Computed values

- process e⁻ + AlCl2(NCO) → AlCl2 + NCO⁻ (dissociative attachment, gas phase): r2SCAN-D4//ωB97X-D3(BJ) (remark: not checked against measurements) thermodynamic threshold (T = 0 K) 1.64 eV
- ion-pair production in the gas phase (e + AlH3(AsH3) → AlH2(AsH3)⁺ + H⁻ + e): CCSD(T)//ωB97X-D3(BJ) (remark: not checked against measurements) thermodynamic threshold (T = 0 K) 8.79 eV
- gas-phase dissociative ionization e⁻ + APTES → CH3CH2OSi(O)(OCH2CH3)CH2CH2CH2NH2⁺ (rearranged) + C2H5 + 2 e⁻, parent molecule: (3-aminopropyl)triethoxysilane: PBE0-D3(BJ)//ωB97X-D3(BJ) (remark: not checked against measurements) thermodynamic threshold (T = 0 K) 7.89 eV
- the gas-phase dissociative ionization e⁻ + ScBr2(NH2) → ScBr(NH2)⁺ + Br + 2 e⁻: r2SCAN-D4//ωB97X-D3(BJ) (remark: not checked against measurements) thermodynamic threshold (T = 0 K) 11.02 eV
- gas-phase ion-pair formation e⁻ + SiCl2(OiPr) → SiCl(OiPr)⁺ + Cl⁻ + e⁻: r2SCAN-D4//ωB97X-D3(BJ) (remark: not checked against measurements) thermodynamic threshold (T = 0 K) 8.01 eV
- gas-phase dissociative electron attachment e⁻ + SnH2(OMe)2 → SnH(OMe)2 + H⁻: PBE0-D3(BJ)//ωB97X-D3(BJ) (remark: not checked against measurements) thermodynamic threshold (T = 0 K) 2.34 eV
- gas-phase dissociative ionization e⁻ + InMe2(AsH3) → InMe(AsH3) + CH3⁺ + 2 e⁻: ωB97M-V//ωB97X-D3(BJ) (remark: not checked against measurements) thermodynamic threshold (T = 0 K) 10.90 eV
- gas-phase dissociative electron attachment e⁻ + IrMe2 → IrMe + CH3⁻: PBE0-D3(BJ)//ωB97X-D3(BJ) (remark: not checked against measurements) thermodynamic threshold (T = 0 K) 2.76 eV